With HSE06, we obtain for the (Au(Si) + Fe(i)) complex in Si (charge +1, spin 1, about Cs symmetry, nucleus: Si with 4 Si at 2.35 to 2.36 Å, 4.94 Å from the atom with the most spin) (remark: may be spin-contaminated; the isotropic part lacks core polarization) a weakest principal silicon-29 hyperfine coupling of 8.46 MHz, a ²⁹Si principal hyperfine coupling constant (intermediate in magnitude) of 8.61 MHz and a largest-magnitude principal value of the ²⁹Si hyperfine tensor of 14.3 MHz.